Relaxed structures from a DFT study of the reaction O-AlMe(OiPr)* + N2O → O-Al(OMe)(OiPr)* + N2 (oxidant's insertion; following O-H* + AlMe2(OiPr) → O-AlMe(OiPr)* + CH4; the grafted Al is bonded to one O and one OH of the surface) on α-cristobalite SiO2(101) with 4.9 single silanols per nm²

They can include metastable forms, forms that only their symmetry keeps from distorting, and reference structures, such as a clean host or a free molecule. Many lattices were held, and may come from another functional. Learned potentials proposed many of the starting structures, and made any amorphous part.

A slab (1 Al, 4 C, 25 H, 66 O and 32 Si atoms), relaxed in r2SCAN+rVV10 with the first 40 atoms held:
128
Lattice="12.8567 0 0 -2.0524 12.6918 0 0 0 25" pbc="T T F"
H 7.08 2.814 6
H 3.353 5.987 6
H -0.375 9.16 6
H 8.755 12.333 6
H 1.73 0.184 6.474
H 10.859 3.357 6.474
H 7.132 6.53 6.474
H 3.405 9.703 6.474
O 5.86 1.102 7.332
O 2.133 4.275 7.332
O 11.262 7.448 7.332
O 7.535 10.621 7.332
Si 6.589 2.542 7.355
Si 2.862 5.715 7.355
Si -0.866 8.888 7.355
Si 8.264 12.061 7.355
Si 2.254 0.294 7.843
O 9.266 0.518 7.774
Si 11.383 3.467 7.843
O 5.539 3.691 7.774
Si 7.656 6.64 7.843
O 1.812 6.864 7.774
Si 3.929 9.813 7.843
O 10.942 10.037 7.774
O 0 2.816 7.898
O 9.129 5.989 7.898
O 5.402 9.162 7.898
O 1.675 12.335 7.898
Si 5.232 0.017 8.345
O 2.383 1.84 8.29
Si 1.505 3.19 8.345
O 11.512 5.013 8.29
Si 10.634 6.363 8.345
O 7.785 8.186 8.29
Si 6.907 9.536 8.345
O 4.058 11.358 8.29
O 7.806 2.577 8.414
O 4.078 5.75 8.414
O 0.351 8.923 8.414
O 9.48 12.096 8.414
Si 9.107 1.72 8.854
O 10.408 2.676 8.867
Si 5.378 4.893 8.854
O 6.68 5.85 8.864
Si 1.651 8.063 8.852
O 2.954 9.021 8.865
Si 10.782 11.237 8.856
O -0.775 12.196 8.864
O 5.22 0.68 9.816
O 1.52 3.841 9.818
O 10.651 7.005 9.824
O 6.924 10.185 9.824
O 1.459 7.459 10.336
O 8.931 1.147 10.361
O 5.195 4.327 10.356
O 10.6 10.651 10.351
O 0.057 2.195 11.243
O 9.175 5.362 11.246
O 5.453 8.529 11.232
O 1.7 11.735 11.244
Si 4.523 0.463 11.254
Si 0.842 3.614 11.259
Si 9.97 6.775 11.263
Si 6.256 9.931 11.262
O 3.544 1.687 11.616
O -0.181 4.828 11.571
O 8.957 7.992 11.585
O 5.231 11.142 11.603
Si 9.413 1.379 11.893
Si 5.651 4.552 11.895
Si 1.924 7.71 11.868
Si 11.079 10.874 11.887
O 3.395 7.095 12.136
O 10.875 0.777 12.181
O 7.12 3.937 12.164
O 2.057 9.282 12.179
O -0.314 10.262 12.157
O -1.668 12.447 12.23
O 5.737 0.486 12.343
O 9.494 2.942 12.27
O 5.784 6.122 12.261
Si 12.436 1.142 12.389
O 1.991 3.658 12.391
Si 8.665 4.324 12.391
O 11.123 6.798 12.398
Si 4.935 7.489 12.375
O 7.407 9.968 12.397
Si 1.239 10.665 12.394
Si -0.402 5.939 12.733
Si 8.738 9.107 12.743
Si 5.001 12.329 12.658
O 8.346 0.572 12.832
Si 3.307 2.797 12.792
O 4.588 3.794 12.843
O 0.864 6.942 12.823
O 10.004 10.106 12.831
O -0.149 1.805 13.85
O 5.158 8.195 13.83
O 1.589 11.281 13.817
O 8.91 5.004 13.852
O -0.75 5.21 14.149
O 4.566 11.617 14.121
H 0.771 1.774 14.163
O 2.952 2.129 14.208
H 9.822 4.965 14.176
H 6.056 8.133 14.188
O 8.385 8.381 14.158
H -0.311 4.373 14.343
H 8.779 7.518 14.33
H 5 10.795 14.404
H 3.625 1.549 14.687
H 7.036 1.858 14.907
Al 2.817 11.665 14.957
H 5.77 3.076 15.137
O 4.705 0.632 15.404
C 6.393 2.338 15.65
H 3.174 8.435 15.889
H 1.578 9.191 16.082
O 3.216 10.491 16.117
C 5.522 1.32 16.365
H 7.036 2.864 16.362
C 2.629 9.24 16.398
H 6.165 0.579 16.865
H 3.962 2.694 16.919
C 4.619 1.963 17.401
H 2.667 9.05 17.476
H 3.999 1.21 17.892
H 5.209 2.479 18.162

A slab (1 Al, 4 C, 25 H, 66 O and 32 Si atoms), relaxed in r2SCAN+rVV10 with the first 40 atoms held:
128
Lattice="12.8567 0 0 -2.0524 12.6918 0 0 0 25" pbc="T T F"
H 7.08 2.814 6
H 3.353 5.987 6
H -0.375 9.16 6
H 8.755 12.333 6
H 1.73 0.184 6.474
H 10.859 3.357 6.474
H 7.132 6.53 6.474
H 3.405 9.703 6.474
O 5.86 1.102 7.332
O 2.133 4.275 7.332
O 11.262 7.448 7.332
O 7.535 10.621 7.332
Si 6.589 2.542 7.355
Si 2.862 5.715 7.355
Si -0.866 8.888 7.355
Si 8.264 12.061 7.355
Si 2.254 0.294 7.843
O 9.266 0.518 7.774
Si 11.383 3.467 7.843
O 5.539 3.691 7.774
Si 7.656 6.64 7.843
O 1.812 6.864 7.774
Si 3.929 9.813 7.843
O 10.942 10.037 7.774
O 0 2.816 7.898
O 9.129 5.989 7.898
O 5.402 9.162 7.898
O 1.675 12.335 7.898
Si 5.232 0.017 8.345
O 2.383 1.84 8.29
Si 1.505 3.19 8.345
O 11.512 5.013 8.29
Si 10.634 6.363 8.345
O 7.785 8.186 8.29
Si 6.907 9.536 8.345
O 4.058 11.358 8.29
O 7.806 2.577 8.414
O 4.078 5.75 8.414
O 0.351 8.923 8.414
O 9.48 12.096 8.414
Si 1.645 8.063 8.846
Si 9.107 1.72 8.855
O 10.409 2.675 8.867
Si 5.378 4.895 8.858
O 6.682 5.848 8.865
O 2.954 9.014 8.868
Si 10.783 11.238 8.854
O -0.774 12.197 8.864
O 5.235 0.674 9.819
O 1.539 3.834 9.821
O 10.648 7.001 9.826
O 6.949 10.153 9.837
O 1.395 7.453 10.318
O 10.607 10.657 10.348
O 8.927 1.151 10.365
O 5.184 4.366 10.374
O 0.071 2.165 11.214
O 9.202 5.332 11.248
O 1.755 11.674 11.218
Si 4.553 0.414 11.256
Si 0.861 3.579 11.257
Si 9.987 6.753 11.272
O 5.501 8.481 11.261
Si 6.311 9.881 11.288
O 3.558 1.616 11.642
O -0.166 4.783 11.581
O 8.971 7.959 11.62
O 5.277 11.092 11.612
Si 1.902 7.659 11.838
Si 9.416 1.364 11.897
Si 5.638 4.55 11.921
Si -1.755 10.874 11.879
O 3.372 7.005 12.005
O 7.115 3.942 12.148
O -0.291 10.249 12.125
O 10.884 0.766 12.161
O 2.068 9.22 12.19
O -1.64 12.444 12.237
O 5.765 0.429 12.348
O 9.48 2.922 12.301
Si 12.445 1.129 12.372
O 2.003 3.593 12.398
Si 8.661 4.313 12.394
O 5.737 6.103 12.38
O 11.152 6.763 12.392
Si 4.874 7.469 12.36
O 7.446 9.906 12.433
Si 1.266 10.62 12.372
Si -0.391 5.891 12.743
Si 5.035 12.278 12.661
O 8.365 0.539 12.839
Si 3.321 2.738 12.803
O 4.596 3.741 12.848
O 0.882 6.89 12.832
Si 8.804 9.076 12.791
O 10.034 10.121 12.826
O -0.156 1.819 13.827
O 4.966 8.315 13.757
O 1.613 11.245 13.792
O 8.859 5.009 13.854
O 4.61 11.533 14.115
H 0.754 1.763 14.163
O 2.979 2.08 14.229
H 9.769 5.053 14.183
O -0.729 5.154 14.155
O 8.688 8.387 14.246
H -0.382 4.262 14.283
H 8.451 7.454 14.281
H 5.011 10.664 14.305
H 4.477 8.019 14.53
H 3.64 1.485 14.693
H 6.949 1.927 14.867
Al 2.865 11.575 14.922
H 5.634 3.04 15.273
O 4.742 0.522 15.43
C 6.337 2.311 15.687
H 1.634 8.984 15.846
O 3.249 10.297 15.991
C 5.583 1.191 16.381
H 6.997 2.829 16.388
C 2.379 9.35 16.567
H 6.309 0.463 16.778
H 2.957 8.491 16.927
H 3.985 2.409 17.149
H 1.839 9.765 17.427
C 4.724 1.695 17.526
H 4.195 0.867 18.003
H 5.337 2.196 18.28

A slab (1 Al, 4 C, 25 H, 66 O and 32 Si atoms), relaxed in r2SCAN+rVV10 with the first 40 atoms held:
128
Lattice="12.8567 0 0 -2.0524 12.6918 0 0 0 25" pbc="T T F"
H 7.08 2.814 6
H 3.353 5.987 6
H -0.375 9.16 6
H 8.755 12.333 6
H 1.73 0.184 6.474
H 10.859 3.357 6.474
H 7.132 6.53 6.474
H 3.405 9.703 6.474
O 5.86 1.102 7.332
O 2.133 4.275 7.332
O 11.262 7.448 7.332
O 7.535 10.621 7.332
Si 6.589 2.542 7.355
Si 2.862 5.715 7.355
Si -0.866 8.888 7.355
Si 8.264 12.061 7.355
Si 2.254 0.294 7.843
O 9.266 0.518 7.774
Si 11.383 3.467 7.843
O 5.539 3.691 7.774
Si 7.656 6.64 7.843
O 1.812 6.864 7.774
Si 3.929 9.813 7.843
O 10.942 10.037 7.774
O 0 2.816 7.898
O 9.129 5.989 7.898
O 5.402 9.162 7.898
O 1.675 12.335 7.898
Si 5.232 0.017 8.345
O 2.383 1.84 8.29
Si 1.505 3.19 8.345
O 11.512 5.013 8.29
Si 10.634 6.363 8.345
O 7.785 8.186 8.29
Si 6.907 9.536 8.345
O 4.058 11.358 8.29
O 7.806 2.577 8.414
O 4.078 5.75 8.414
O 0.351 8.923 8.414
O 9.48 12.096 8.414
Si 9.108 1.72 8.853
O 10.408 2.676 8.867
Si 5.379 4.893 8.854
O 6.68 5.851 8.865
Si 1.651 8.064 8.851
O 2.954 9.022 8.866
Si 10.783 11.237 8.855
O -0.775 12.197 8.865
O 5.222 0.682 9.815
O 1.52 3.843 9.817
O 10.648 7.005 9.825
O 6.923 10.187 9.823
O 1.461 7.461 10.336
O 10.604 10.649 10.349
O 8.933 1.141 10.358
O 5.197 4.325 10.356
O 0.041 2.217 11.249
O 5.446 8.54 11.238
O 1.691 11.751 11.248
Si 4.521 0.474 11.252
Si 0.838 3.629 11.259
O 9.162 5.381 11.261
Si 9.966 6.789 11.267
Si 6.252 9.941 11.262
O 3.546 1.702 11.609
O -0.175 4.852 11.566
O 8.963 8.015 11.587
O 5.23 11.156 11.6
Si 9.412 1.384 11.889
Si 5.65 4.557 11.896
Si 1.925 7.722 11.867
Si 11.081 10.888 11.883
O 3.391 7.104 12.145
O 10.872 0.781 12.189
O 7.116 3.941 12.174
O 2.058 9.296 12.166
O -0.316 10.273 12.166
O -1.664 12.464 12.207
O 5.732 0.497 12.344
O 9.494 2.95 12.25
O 5.781 6.128 12.253
Si 12.433 1.152 12.389
O 1.987 3.668 12.392
Si 8.663 4.328 12.395
O 11.119 6.81 12.402
Si 4.934 7.495 12.379
O 7.401 9.982 12.398
Si 1.238 10.675 12.395
Si -0.401 5.957 12.733
Si 8.738 9.13 12.743
Si 4.999 12.341 12.657
O 8.342 0.587 12.832
Si 3.304 2.807 12.788
O 4.584 3.805 12.845
O 0.86 6.965 12.827
O 10.001 10.133 12.832
O 5.16 8.19 13.837
O 1.592 11.281 13.822
O -0.145 1.796 13.856
O 8.913 4.981 13.867
O -0.745 5.224 14.147
O 4.567 11.63 14.121
H 0.779 1.772 14.159
O 2.949 2.133 14.201
H 9.829 4.95 14.181
H 6.061 8.134 14.188
O 8.383 8.413 14.162
H -0.281 4.405 14.355
H 8.829 7.585 14.375
H 5.001 10.808 14.404
H 3.621 1.551 14.68
H 7.047 1.847 14.948
Al 2.821 11.671 14.959
H 5.777 3.068 15.131
O 4.696 0.636 15.408
C 6.387 2.337 15.67
H 1.664 9.129 15.956
O 3.236 10.498 16.114
H 3.283 8.438 16.166
C 5.498 1.329 16.377
H 7.013 2.873 16.388
C 2.633 9.271 16.454
H 6.128 0.591 16.896
H 3.934 2.714 16.889
C 4.579 1.987 17.39
H 2.468 9.22 17.536
H 3.948 1.24 17.877
H 5.158 2.508 18.156

A slab (1 Al, 4 C, 25 H, 66 O and 32 Si atoms), relaxed in r2SCAN+rVV10 with the first 40 atoms held:
128
Lattice="12.8567 0 0 -2.0524 12.6918 0 0 0 25" pbc="T T F"
H 7.08 2.814 6
H 3.353 5.987 6
H -0.375 9.16 6
H 8.755 12.333 6
H 1.73 0.184 6.474
H 10.859 3.357 6.474
H 7.132 6.53 6.474
H 3.405 9.703 6.474
O 5.86 1.102 7.332
O 2.133 4.275 7.332
O 11.262 7.448 7.332
O 7.535 10.621 7.332
Si 6.589 2.542 7.355
Si 2.862 5.715 7.355
Si -0.866 8.888 7.355
Si 8.264 12.061 7.355
Si 2.254 0.294 7.843
O 9.266 0.518 7.774
Si 11.383 3.467 7.843
O 5.539 3.691 7.774
Si 7.656 6.64 7.843
O 1.812 6.864 7.774
Si 3.929 9.813 7.843
O 10.942 10.037 7.774
O 0 2.816 7.898
O 9.129 5.989 7.898
O 5.402 9.162 7.898
O 1.675 12.335 7.898
Si 5.232 0.017 8.345
O 2.383 1.84 8.29
Si 1.505 3.19 8.345
O 11.512 5.013 8.29
Si 10.634 6.363 8.345
O 7.785 8.186 8.29
Si 6.907 9.536 8.345
O 4.058 11.358 8.29
O 7.806 2.577 8.414
O 4.078 5.75 8.414
O 0.351 8.923 8.414
O 9.48 12.096 8.414
Si 9.108 1.72 8.854
O 10.408 2.676 8.867
Si 5.378 4.894 8.854
O 6.68 5.85 8.865
Si 1.651 8.063 8.852
O 2.954 9.021 8.866
Si 10.782 11.237 8.856
O -0.775 12.196 8.865
O 5.221 0.678 9.817
O 1.522 3.841 9.818
O 10.652 7.005 9.824
O 6.924 10.184 9.824
O 1.456 7.459 10.336
O 8.929 1.149 10.362
O 5.195 4.329 10.357
O 10.601 10.655 10.352
O 0.055 2.193 11.241
O 9.173 5.361 11.243
O 5.449 8.529 11.231
O 1.698 11.735 11.246
Si 4.523 0.462 11.254
Si 0.84 3.613 11.258
Si 9.969 6.774 11.261
Si 6.254 9.929 11.262
O 3.544 1.686 11.616
O -0.184 4.826 11.568
O 8.955 7.99 11.583
O 5.23 11.141 11.604
Si 9.409 1.38 11.895
Si 5.648 4.554 11.897
Si 1.92 7.708 11.869
Si 11.076 10.876 11.89
O 3.39 7.094 12.137
O 10.871 0.78 12.184
O 7.117 3.94 12.167
O 2.052 9.28 12.182
O -0.317 10.266 12.163
O -1.673 12.448 12.238
O 5.735 0.486 12.345
O 9.489 2.942 12.275
O 5.78 6.123 12.266
Si 12.433 1.145 12.391
O 1.987 3.657 12.391
Si 8.663 4.326 12.39
O 11.121 6.795 12.398
Si 4.93 7.491 12.376
O 7.404 9.965 12.398
Si 1.238 10.666 12.397
Si -0.404 5.934 12.732
Si 8.736 9.104 12.742
Si 4.999 12.328 12.66
O 8.343 0.573 12.834
Si 3.305 2.797 12.79
O 4.585 3.795 12.843
O 0.86 6.94 12.824
O 10.001 10.105 12.83
O -0.152 1.815 13.848
O 5.151 8.201 13.829
O 1.592 11.279 13.82
O 8.908 5.01 13.851
O -0.749 5.199 14.145
O 4.565 11.611 14.121
H 0.768 1.783 14.162
O 2.949 2.13 14.206
H 9.821 4.971 14.174
H 6.048 8.138 14.188
O 8.387 8.375 14.156
H -0.331 4.347 14.319
H 8.765 7.501 14.315
H 4.985 10.776 14.387
H 3.622 1.55 14.683
H 7.042 1.867 14.92
Al 2.818 11.667 14.961
H 5.766 3.077 15.134
O 4.709 0.634 15.405
C 6.39 2.346 15.656
H 1.879 8.947 15.665
O 3.213 10.49 16.119
C 5.52 1.325 16.369
H 7.023 2.88 16.37
C 2.586 9.27 16.442
H 3.34 8.484 16.555
H 6.164 0.588 16.872
H 3.95 2.691 16.914
C 4.61 1.967 17.399
H 2.036 9.356 17.387
H 3.994 1.211 17.891
H 5.196 2.489 18.16
